Calculated properties

Crystal  Space group  Theory  Remark  E_form [eV per atom]
Nb₄CoPt₃Si₄  #6  MACE-MPA-0 (machine-learned potential)  -  -0.81
MgCd₆Se₅Te₂  #160  TM  doubtful: it includes the strain energy of another functional's geometry  -0.53
Ta3Mn7FeAl  P3m1  SevenNet-0 (machine-learned potential)  -  -0.25
Na₂InGaS₄  #38  LAK  -  -1.16
RbLi₂SbCl₆  #148  PBEsol  -  -1.53
Gd₅Ga₂P  #38  PBE+U  -  -0.66
VNiSi  #62  PBEsol  -  -0.65
BaPb₂Te₃  #164  PBEsol  -  -0.82